Formula & Space group & System & Theory & Remark & Result \\
\hline
ordered Mg$_{0.5}$Zn$_{0.5}$Te$_{0.125}$Se$_{0.875}$ & Pm, #6 & - & HSE06 & - & volume 25.4 A^3/atom \\
Zr3C2N & P-3m1 & (10-10) surface, 5.7 Å film & HSE06 & - & calculated band gap 0.00 eV \\
Mg$_{2}$LaPt$_{2}$ & Fmmm, #69 & - & SCAN+rVV10 & - & volume 20.6 A^3/atom \\
VNCl$_{4}$ & P$\bar{1}$, #2 & Si on the N site (Si$_{\mathrm{N}}$), 1 in 6 & HSE06+D3(BJ) & doubtful: differences from other cells or methods may come from unequal k-meshes, smearings or other settings & largest atomic spin magnetic moment 1.909 μB \\